Relaxed structures from a DFT study of these cases:
- the reaction La(tfac)* + Htfac(g) → La(tfac)2* + H* (on O) (tfac = trifluoroacetylacetonate) at a top La atom (originally bonded to 6 O) on bare hexagonal La2O3(0001)
- a top La atom (originally bonded to 6 O) carrying 1 tfac (the surface has 1 H on its O atoms; tfac = trifluoroacetylacetonate) on bare hexagonal La2O3(0001)
- a top La atom (originally bonded to 6 O) carrying 2 tfac (the surface has 2 H on its O atoms; tfac = trifluoroacetylacetonate) on bare hexagonal La2O3(0001)

They can include metastable forms and reference structures, such as a clean host or a free molecule. Learned potentials proposed many of the starting structures, and made any amorphous part.

A slab (C10F6H10La36O58), relaxed in r2SCAN+rVV10 with the first 45 atoms held:
120
Lattice="11.7859 0 0 -5.893 10.2069 0 0 0 30" pbc="T T F"
O 1.963 1.134 6
O 5.891 1.134 6
O 9.82 1.134 6
O -0.001 4.536 6
O 3.927 4.536 6
O 7.856 4.536 6
O -1.966 7.938 6
O 1.963 7.938 6
O 5.891 7.938 6
La -0.001 2.267 6.603
La 3.928 2.267 6.603
La 7.856 2.267 6.603
La -1.965 5.67 6.603
La 1.963 5.67 6.603
La 5.892 5.67 6.603
La -3.93 9.072 6.603
La -0.001 9.072 6.603
La 3.928 9.072 6.603
O 3.926 0 8.106
O 7.855 0 8.106
O 11.784 0 8.106
O 1.962 3.402 8.106
O 5.891 3.402 8.106
O 9.819 3.402 8.106
O -0.002 6.805 8.106
O 3.926 6.805 8.106
O 7.855 6.805 8.106
La 1.96 1.131 9.585
La 5.888 1.131 9.585
La 9.817 1.131 9.585
La -0.005 4.533 9.585
La 3.924 4.533 9.585
La 7.853 4.533 9.585
La -1.969 7.936 9.585
La 1.96 7.936 9.585
La 5.888 7.936 9.585
O -0.004 2.265 10.241
O 3.924 2.265 10.241
O 7.853 2.265 10.241
O -1.968 5.668 10.241
O 1.96 5.668 10.241
O 5.889 5.668 10.241
O -3.933 9.07 10.241
O -0.004 9.07 10.241
O 3.924 9.07 10.241
O 1.935 1.144 11.943
O 9.854 1.169 12.004
O 0.008 4.508 12.021
O 5.914 7.911 11.977
O -1.965 7.952 12.016
O 5.908 1.069 12.107
O 7.796 4.538 12.086
O 3.925 4.582 12.15
O 1.933 7.925 12.172
La 3.897 2.228 12.71
La 7.871 2.241 12.684
La 0.032 2.267 12.678
La -1.96 5.651 12.658
La 5.878 5.714 12.684
La -3.933 9.111 12.685
La 3.971 9.102 12.703
La 1.901 5.648 12.757
La -0.046 9.03 12.773
O -0.387 6.636 14.141
O 3.573 0.082 14.181
O 2.013 3.107 14.165
O 5.899 3.261 14.248
O 9.804 3.409 14.206
O 8.251 0.077 14.271
O -3.876 7.014 14.336
O 4.243 7.231 14.323
O -5.806 10.125 14.302
O 2.03 5.755 15.179
O 0.016 9.124 15.434
La 7.91 4.516 15.64
La -1.895 7.815 15.632
La 5.968 1.249 15.748
La 1.996 1.259 15.711
La 9.853 1.295 15.68
La 3.963 4.517 15.716
La 5.941 7.868 15.74
La 2.069 8.017 15.73
La 0.04 4.629 15.802
O 5.967 5.602 16.195
O -0.005 2.352 16.305
O 4.015 2.27 16.39
O 7.905 2.347 16.39
O -2.018 5.638 16.429
O 4.13 9.272 16.735
O -3.799 9.095 16.844
O 0.487 6.788 17.426
O 2.097 4.14 17.546
O 3.569 6.553 17.5
H 3.877 9.217 17.663
H -3.848 9.059 17.806
O 1.528 9.467 17.803
C 3.861 6.132 18.649
C 0.042 6.982 18.595
F 5.794 1.333 18.713
C 2.626 3.984 18.675
H -1.462 5.509 18.662
F 5.797 7.522 18.746
C 0.765 9.352 18.791
H 3.022 1.964 19.018
H 1.311 2.391 19.198
C 3.521 4.927 19.252
H 0.092 4.984 19.303
C -0.611 5.821 19.28
C 0.08 8.233 19.256
C 2.33 2.716 19.419
C 6.457 0.472 19.541
C 4.705 7.13 19.461
F 3.993 8.251 19.701
F 7.62 1.044 19.855
H 3.918 4.718 20.235
H -0.435 8.316 20.201
H -0.935 6.047 20.294
H 2.493 2.792 20.493
F 5.153 6.675 20.632
F 5.726 0.382 20.66

A slab (C10F6H10La36O58), relaxed in r2SCAN+rVV10 with the first 45 atoms held:
120
Lattice="11.7859 0 0 -5.893 10.2069 0 0 0 30" pbc="T T F"
O 1.963 1.134 6
O 5.891 1.134 6
O 9.82 1.134 6
O -0.001 4.536 6
O 3.927 4.536 6
O 7.856 4.536 6
O -1.966 7.938 6
O 1.963 7.938 6
O 5.891 7.938 6
La -0.001 2.267 6.603
La 3.928 2.267 6.603
La 7.856 2.267 6.603
La -1.965 5.67 6.603
La 1.963 5.67 6.603
La 5.892 5.67 6.603
La -3.93 9.072 6.603
La -0.001 9.072 6.603
La 3.928 9.072 6.603
O 3.926 0 8.106
O 7.855 0 8.106
O 11.784 0 8.106
O 1.962 3.402 8.106
O 5.891 3.402 8.106
O 9.819 3.402 8.106
O -0.002 6.805 8.106
O 3.926 6.805 8.106
O 7.855 6.805 8.106
La 1.96 1.131 9.585
La 5.888 1.131 9.585
La 9.817 1.131 9.585
La -0.005 4.533 9.585
La 3.924 4.533 9.585
La 7.853 4.533 9.585
La -1.969 7.936 9.585
La 1.96 7.936 9.585
La 5.888 7.936 9.585
O -0.004 2.265 10.241
O 3.924 2.265 10.241
O 7.853 2.265 10.241
O -1.968 5.668 10.241
O 1.96 5.668 10.241
O 5.889 5.668 10.241
O -3.933 9.07 10.241
O -0.004 9.07 10.241
O 3.924 9.07 10.241
O 5.909 1.048 12.045
O 1.928 1.148 11.95
O 9.866 1.195 12.003
O 0.011 4.505 12.023
O -1.954 7.947 11.996
O 5.903 7.901 12.016
O 7.78 4.538 12.132
O 3.934 4.598 12.239
O 1.923 7.934 12.157
La 3.922 2.204 12.71
La 7.848 2.223 12.695
La 0.037 2.274 12.679
La -1.964 5.662 12.661
La 5.892 5.719 12.746
La -3.917 9.099 12.675
La 3.95 9.133 12.692
La 1.885 5.67 12.77
La -0.054 9.034 12.764
O -0.382 6.595 14.145
O 3.587 0.063 14.163
O 5.903 3.03 14.232
O 2.051 3.11 14.2
O 8.265 0.139 14.301
O 9.791 3.41 14.263
O -3.773 7.084 14.296
O -5.789 10.111 14.342
O 4.1 7.442 14.373
O 2.041 5.755 15.216
O 0.045 9.11 15.368
La 7.963 4.482 15.642
O 5.932 5.575 15.643
La -1.885 7.819 15.628
La 1.986 1.207 15.69
La 9.856 1.297 15.734
La 3.903 4.418 15.665
La 5.92 7.905 15.675
La 2.095 8.032 15.748
La 5.987 1.218 15.799
La 0.041 4.64 15.841
O 0.02 2.357 16.334
O 3.974 2.217 16.42
O 7.924 2.359 16.466
O -2.02 5.64 16.463
O -3.797 9.085 16.832
O 4.138 9.259 16.813
O 0.478 6.836 17.44
O 2.08 4.31 17.635
O 4.009 6.467 17.562
H -3.839 9.031 17.792
H 3.963 9.147 17.753
O 1.448 9.539 17.797
C 4.516 5.682 18.406
F 6.309 7.275 18.46
C 2.805 3.867 18.556
F 6.863 5.182 18.613
C 0.037 7.017 18.612
H -1.448 5.528 18.689
F 5.791 1.408 18.765
C 0.712 9.401 18.804
C 4.048 4.471 18.905
H 3.082 1.83 18.995
H 1.374 2.353 19.009
C 5.91 6.075 18.956
C 2.391 2.626 19.292
H 0.124 5.016 19.297
C -0.591 5.843 19.297
C 0.061 8.267 19.278
C 6.413 0.509 19.581
H 4.666 3.96 19.632
F 7.582 1.045 19.939
H -0.441 8.336 20.231
H -0.903 6.057 20.317
F 5.934 6.181 20.289
H 2.472 2.746 20.374
F 5.653 0.407 20.682

A slab (C10F6H10La36O58), relaxed in r2SCAN+rVV10 with the first 45 atoms held:
120
Lattice="11.7859 0 0 -5.893 10.2069 0 0 0 30" pbc="T T F"
O 1.963 1.134 6
O 5.891 1.134 6
O 9.82 1.134 6
O -0.001 4.536 6
O 3.927 4.536 6
O 7.856 4.536 6
O -1.966 7.938 6
O 1.963 7.938 6
O 5.891 7.938 6
La -0.001 2.267 6.603
La 3.928 2.267 6.603
La 7.856 2.267 6.603
La -1.965 5.67 6.603
La 1.963 5.67 6.603
La 5.892 5.67 6.603
La -3.93 9.072 6.603
La -0.001 9.072 6.603
La 3.928 9.072 6.603
O 3.926 0 8.106
O 7.855 0 8.106
O 11.784 0 8.106
O 1.962 3.402 8.106
O 5.891 3.402 8.106
O 9.819 3.402 8.106
O -0.002 6.805 8.106
O 3.926 6.805 8.106
O 7.855 6.805 8.106
La 1.96 1.131 9.585
La 5.888 1.131 9.585
La 9.817 1.131 9.585
La -0.005 4.533 9.585
La 3.924 4.533 9.585
La 7.853 4.533 9.585
La -1.969 7.936 9.585
La 1.96 7.936 9.585
La 5.888 7.936 9.585
O -0.004 2.265 10.241
O 3.924 2.265 10.241
O 7.853 2.265 10.241
O -1.968 5.668 10.241
O 1.96 5.668 10.241
O 5.889 5.668 10.241
O -3.933 9.07 10.241
O -0.004 9.07 10.241
O 3.924 9.07 10.241
O 1.939 1.137 11.944
O 9.869 1.135 12.01
O 0.016 4.503 12.026
O 5.913 7.948 11.977
O -1.967 7.954 12.032
O 5.88 1.075 12.087
O 7.791 4.546 12.064
O 3.93 4.562 12.146
O 1.937 7.932 12.21
La -1.971 5.636 12.649
La 3.887 2.231 12.692
La 7.874 2.242 12.686
La 0.031 2.261 12.674
La 5.873 5.735 12.681
La -3.927 9.112 12.684
La 3.964 9.081 12.709
La 1.919 5.635 12.802
La -0.049 9.052 12.77
O 3.61 0.121 14.176
O 2.009 3.135 14.152
O 9.698 3.389 14.248
O -0.444 6.527 14.208
O 4.292 7.059 14.215
O 8.107 0.278 14.27
O 6.013 3.21 14.333
O -3.839 6.901 14.333
O -5.788 10.194 14.263
O 2.03 5.769 15.24
O -0.009 9.084 15.347
La 7.899 4.589 15.616
La -1.909 7.765 15.639
La 5.895 1.171 15.684
La 9.921 1.157 15.663
La 1.982 1.257 15.683
La 3.955 4.528 15.753
La 0.026 4.635 15.848
La 5.831 7.894 15.776
La 2.087 8.045 15.83
O -0.007 2.329 16.298
O 5.966 5.598 16.26
O 4.003 2.248 16.364
O 4.032 9.19 16.355
O -2.047 5.62 16.513
O 7.907 2.349 16.766
O -3.828 9.097 16.794
O 0.43 6.883 17.467
O 2.043 4.164 17.578
O 3.624 6.53 17.602
H 7.887 2.232 17.722
O 1.253 9.67 17.743
H -3.895 9.039 17.754
C 2.709 3.865 18.603
C 4.131 5.906 18.563
C 0.015 7.067 18.648
F 5.791 7.645 18.605
F 5.595 1.463 18.774
H 2.985 1.806 18.84
H -1.418 5.532 18.756
C 0.589 9.487 18.792
C 3.795 4.648 19.069
H 1.326 2.345 19.173
C 2.379 2.587 19.318
C 5.264 6.627 19.331
C 0.025 8.322 19.304
H 0.174 5.082 19.364
C -0.57 5.884 19.356
C 6.262 0.586 19.574
F 6.277 5.815 19.658
F 7.434 1.17 19.883
H 4.366 4.275 19.909
H -0.439 8.379 20.277
H 2.635 2.607 20.376
H -0.883 6.102 20.374
F 4.8 7.173 20.468
F 5.556 0.469 20.702
